DFT results

Formula & Symmetry & Case & Functional & Result \\
\hline
TiNb2Ga4 & I4/mmm & - & MACE-MPA-0 (machine-learned potential) & ΔH_f -0.26 eV per atom \\
CaAu10Ag2 & P-1 & neutral Au on the Ag site (Au_Ag), supercell size: 26 atoms, reference: pure elements & r²SCAN & energy of formation -0.06 eV \\